clean molybdenum (110) surface, MoCl5 adsorbed on a full inhibitor layer of phenol (bound by phenol → C6H5O* + ½ H2; 2.6 per nm²), surface cell area 1.54 nm², p = 10 Pa; transition-state theory on rev-vdW-DF2//r2SCAN+rVV10 (remark: not checked against measurements; each molecule is taken to wait as the bound ion; the adsorbed precursor is ionized, so this holds only at about one per cell; with estimated vibrations); log10 θeq of the intact molecule at 400 °C, neglecting reactions -4.6